DFT results

[r²SCAN] Sn6Ru4Y (I-42m), In dopant on a Sn site (site 1 of 2), 1 in every 18 substituted: energy of substitution = 0.72 eV
[r²SCAN+SOC] Ga9Ni2Sr (P6/mmm), Pb dopant on a Ga site (2-fold site), 1 in every 18 substituted (remark: doubtful: it includes the strain energy of another functional's geometry): energy of substitution = 1.70 eV
[HSE06] Al2Ga3As3Sb2 (C2), Ge dopant on an As site (next to 4 Al), 1 in every 9 substituted (remark: doubtful): energy of substitution = 1.98 eV
[GGA-PBEsol] AlGa2InAs4 (I-42m), Pb dopant on a Ga site, 1 in every 10 substituted: energy of substitution = 1.49 eV
[GGA-PBEsol] SnPb6Te7 (R-3), P dopant on a Te site (next to 5 Pb and 1 Sn), 1 in every 14 substituted (remark: doubtful): energy of substitution = 1.10 eV
[LDA] Pt2B (P63/mmc), Sb dopant on a Pt site, 1 in every 16 substituted (remark: doubtful: it includes the strain energy of another functional's geometry): energy of substitution = 1.20 eV
[HSE06] CuAu2Ti (P4/mmm), Pd dopant on an Au site, 1 in every 16 substituted: energy of substitution = -0.37 eV
[PET-OMat-S (machine-learned potential)] ordered CdS0.5Se0.5 (P-4m2), Br dopant on a Se site, 1 in every 8 substituted: energy of substitution = 0.03 eV
[HSE06] alpha-tungsten, substitutional Pb impurity, 1 in every 54 substituted (remark: doubtful: it includes the strain energy of another functional's geometry): energy of substitution = 3.09 eV
[rVV10] beta-vanadia, Ir dopant on a vanadium site (4-fold site), 1 in every 8 substituted: energy of substitution = 6.79 eV
[PET-OMat-S (machine-learned potential)] Zn5SSe2Te2 (I-4m2), Au dopant on a Zn site (next to 4 Te), 1 in every 15 substituted: energy of substitution = 1.24 eV
[GGA-PBEsol] Ni2ZrGe2 (I4/mmm), Zn substituting for Ge, 1 in 10: energy of substitution = 1.04 eV
[HSE06] Ti2Ni2Zn3 (R-3m), Mn substituting for Ni, 1 in 8: energy of substitution = 2.91 eV
[r²SCAN+SOC] Sn2RhLa (C2/m), Ba dopant on a La site (14-fold site), 1 in every 8 substituted (remark: doubtful: it includes the strain energy of another functional's geometry): energy of substitution = 0.73 eV
[PET-OMAD-S (machine-learned potential)] AlCu2Ti (Fm-3m), Zr dopant on a Ti site, 1 in every 8 substituted: energy of substitution = -0.11 eV
[HSE06] Bi2CaRa2 (Cc), Cs dopant on a Ra site (5-fold site), 1 in every 12 substituted (remark: doubtful: it includes the strain energy of another functional's geometry): energy of substitution = 1.96 eV
[r²SCAN+D3(BJ)-ATM] TiPdSi (Pnma), As substituting for Si, 1 in 16: energy of substitution = 0.08 eV
[MACE-MPA-0 (machine-learned potential)] Hg2SiTe4 (I-4), B dopant on a Si site, 1 in every 5 substituted: energy of substitution = 1.08 eV
[GGA-PBEsol] Cu4HfSc5 (P4/mmm), Zr dopant on a Hf site, 1 in every 4 substituted: energy of substitution = -0.10 eV
[r²SCAN] Cs2PdTe2 (Pbam), Ga substituting for Pd, 1 in 8: energy of substitution = 1.32 eV
[r²SCAN] CuLi2AsS4 (I-42m), Cl dopant on a S site, 1 in every 20 substituted: energy of substitution = -0.65 eV
[PET-OMat-S (machine-learned potential)] Heusler SnNiRh2, Pt dopant on a Ni site, 1 in every 8 substituted: energy of substitution = 0.23 eV
[r²SCAN+rVV10] MoBi6O12 (R-3), S dopant on an O site (next to 2 Bi), 1 in every 24 substituted (remark: doubtful: it includes the strain energy of another functional's geometry): energy of substitution = 3.08 eV
[GGA-PBEsol] IrGe4 (P3121), Pt dopant on an Ir site, 1 in every 6 substituted: energy of substitution = -0.02 eV